Simulation summary

When L10 NiZn is calculated with r²SCAN, the N(E) within ~0.2 eV of EF is 0.287 states/eV per atom and the ⟨vF⟩ is 7.993 10⁵ m/s.